Calculated properties

crystal, space group, system, functional, remark, lattice contribution to the thermal conductivity at 200 K [W/(m K)], lattice contribution to the thermal conductivity at 400 K [W/(m K)], lattice contribution to the thermal conductivity at 600 K [W/(m K)]
Si, -, "point defect Sr_Si, charge state +1, 1 unpaired electron, off-center Sr, free-carrier scattering neglected, defect concentration 1×10²⁰ cm⁻³", PBEsol (partly with r2SCAN force constants) + T-matrix and Boltzmann transport, "the same calculation in r2SCAN missed its lab check on dopants that give free carriers; leaves out scattering by the defect's spin or reorientation; rough, as its spin state depends on the k-points; rough, as an atom is too loosely held to be harmonic; rough, as it relaxed to another structure than r2SCAN's; that move may be an artifact of one k-point; sensitive to a small gap between the defect's levels", 33.6, 23.7, 18.8
3C-SiC, "F-43m, No. 216", "point defect Na_C, charge state +2, 1 unpaired electron, off-center Na, free-carrier scattering neglected, defect concentration 1×10²⁰ cm⁻³", PBEsol (partly with r2SCAN force constants) + T-matrix and Boltzmann transport, "the same calculation in r2SCAN missed its lab check on dopants that give free carriers; the defect's scattering is probably a little low; leaves out scattering by the defect's spin or reorientation; from a small supercell, whose images affect the defect strongly; rough, as an atom is too loosely held to be harmonic", 224, 132, 97.3